Computed values

Calculations on the etch reaction MgCl2(s) + 2 NMe3(g) → MgCl2(NMe3)2(g) of MgCl2 bulk phase (R-3m) with ωB97M-V//r2SCAN+rVV10 (remark: only r2SCAN+rVV10 has a lab check's verdict) yield an overall reaction energy, normalized per atom removed of 0.03 eV.
Calculations on the reaction Zn* + 2 F* + CH3CN(g) → Zn vacancy + ZnF2(CH3CN)(g) at a top Zn atom (originally bonded to 4 F and 1 O) on fluorinated wurtzite ZnO(10-10) with 11.9 F/nm² (1.34 nm² supercell) with ωB97M-V//r2SCAN+rVV10 (remark: not checked against measurements; the surface is metastable, as it has a lower form) yield an overall reaction energy, normalized per atom removed of 2.03 eV.
Calculations on the reaction Hf* + 4 F* + 4 Hacac(g) → Hf(acac)4(g) + 4 HF(g) at the added Hf atom (originally bonded to 6 F) on HfF4(100) with one added HfF4 unit (1.52 nm² cell) with r2SCAN+rVV10 (remark: this method missed its lab check on which materials etch) yield an overall reaction energy, normalized per atom removed of 2.07 eV.
With ωB97M-V//r2SCAN+rVV10, we obtain for the reaction Al* + 3 F* + 2 CH3CN(g) → Al vacancy + AlF3(CH3CN)2(g) at a top Al atom (originally bonded to 5 F) on 5-fold site of α-AlF3(01-12) (1.92 nm² supercell) (remark: not checked against measurements) an overall reaction energy, normalized per atom removed of 3.64 eV.